DFT results

PBEsol run on TaO (space group P4/nmm, No. 129), uniaxial strain ε = +1.2% along [001] finished: DOS near E_F (about ±0.2 eV) = 0.616 states/eV per atom, mean Fermi velocity ⟨v_F⟩ = 4.156 10⁵ m/s, strain-induced change in total energy = 1.224 meV per atom, axial stress under uniaxial loading (tensile positive) = 2.435 GPa
r2SCAN run on Mg2Au4Se5S3 (space group P1) finished: ΔE_f = -0.5 eV per atom
PBEsol run on KCuCl2 (space group R-3m, No. 166), -1% isotropic strain within the (0001) plane finished: atomic volume = 35 Å3/atom
PET-OMat-S (machine-learned potential) run on Nb3Mo2Ru (space group P4/mmm, No. 123) finished: maximum phonon frequency at Γ (simulation cell) = 261.2 cm-1